Simulation summary

unmodified TiN (100) surface, ordered monolayer of the alkyne C14H26 (R-C≡CH → RCC* + ½ H2, R = dodecyl), packing density 4.48 molecules/nm², 2 per supercell by rev-vdW-DF2 (remark: this kind of calculation missed its lab check; such tilts were far too large) => mean tilt of the tails from the surface normal 37 degrees
clean Ag(111) single-crystal surface, ordered monolayer of the thiol C8H18S (R-SH → RS* + ½ H2, R = octyl), packing density 3.97 molecules/nm², 2 per supercell by rev-vdW-DF2 (remark: this kind of calculation missed its lab check; without the metal adatoms that real thiolates bind; such tilts were far too large) => mean tilt of the tails from the surface normal 49 degrees